{"compound": "aqueous-phase Si–H bond breaking induced by NH2O⁻ in the Si(GeH3)3–H cluster representing SiGe", "system": "3 further explicit waters, etchant at 1 mol/L, associative path", "method": "LC-ωPBE-D3(BJ)/SMD//B3LYP-D4", "remark": "this method missed its lab check", "overall free-energy barrier ΔG‡ (25 °C, largest climb from the reactants or any earlier minimum) [kJ mol⁻¹]": 77.4, "lg(k/s⁻¹) per bond from Eyring theory at 25 °C and c(etchant) = 1 mol/L": -0.8}
{"compound": "H3PO4-assisted hydrolysis of the Si–O bond in Si(OH)3–OPO(OH)2 (PSG cluster model) in aqueous solution", "system": "3 further explicit waters, etchant at 1 mol/L, associative path", "method": "r2SCAN-D4/SMD//B3LYP-D4", "remark": "this method missed its lab check", "overall free-energy barrier ΔG‡ (25 °C, largest climb from the reactants or any earlier minimum) [kJ mol⁻¹]": 54.8, "lg(k/s⁻¹) per bond from Eyring theory at 25 °C and c(etchant) = 1 mol/L": 3.2}
{"compound": "the aqueous cleavage of the Mo-O bond of MoO2(OH)-OMoO2OH (a cluster model of MoO3) by HF2⁻", "system": "6 further explicit waters, etchant at 1 mol/L, a path on which the metal first binds the new group", "method": "LC-ωPBE-D3(BJ)/SMD//B3LYP-D4", "remark": "this method missed its lab check; the metal has fewer neighbors than in many solids, so may react far more easily than its film; the metal may hold too few waters; ωB97M-V's barriers on metals are below measured ones; forms with a further bridge, which can be much lower, were left out", "overall free-energy barrier ΔG‡ (25 °C, largest climb from the reactants or any earlier minimum) [kJ mol⁻¹]": 29.1, "lg(k/s⁻¹) per bond from Eyring theory at 25 °C and c(etchant) = 1 mol/L": 7.7}
{"compound": "Ti–N bond cleavage in Ti(OH)3-NHTi(OH)3 (a cluster model of the oxidized titanium nitride surface) by Cl⁻ in aqueous solution", "system": "3 further explicit waters, etchant at 1 mol/L, a path on which the metal first binds the new group", "method": "r2SCAN-D4/SMD//B3LYP-D4", "remark": "this method missed its lab check; the metal has fewer neighbors than in many solids, so may react far more easily than its film; the metal may hold too few waters; ωB97M-V's barriers on metals are below measured ones; forms with a further bridge, which can be much lower, were left out", "overall free-energy barrier ΔG‡ (25 °C, largest climb from the reactants or any earlier minimum) [kJ mol⁻¹]": 22.0, "lg(k/s⁻¹) per bond from Eyring theory at 25 °C and c(etchant) = 1 mol/L": 8.9}